Computed values

With MS0, we obtain for LuAuPd4 (F-43m, No. 216) a formation energy of -0.59 eV/atom.
Calculations on MgScIr4 (F-43m, No. 216) with SCAN+rVV10 yield a formation energy of -0.65 eV/atom.
Calculations on La3TaS7 (Cmcm, No. 63) with PET-OMAD-S+D3(BJ) (machine-learned potential) yield a volume of 22.2 Å³/atom.
Calculations on AgH2OCl (Pmma, No. 51) (biaxially strained by +2% in the (001) plane) with DFT-LDA (remark: doubtful) yield a hole mass (harmonic mean over directions) of 0.976 m_e.
Calculations on HfTa5C3Ge3 (P3m1, No. 156) with DFT (PBEsol) yield a volume of 16.8 Å³/atom.
With MACE-MPA-0 (machine-learned potential), we obtain for YTaGe (P4/nmm, No. 129) a bulk modulus of 108 GPa.
Calculations on SrCaS2O8 (R-3, No. 148) (uniaxial strain ∥ [0001]: +1.6%, transverse dimensions constant) with MVS yield a mean electron effective mass of 0.50 m_e.
Calculations on CaIrSn2 (Cmcm, No. 63) (under +4.5% shear between [010] and [001]) with r2SCAN meta-GGA yield a mean distance to the nearest neighbour of 2.799 Å, a shortest distance from Ir to its first shell of neighbours of 2.712 Å and a longest distance from Ir to its first shell of neighbours of 3.229 Å.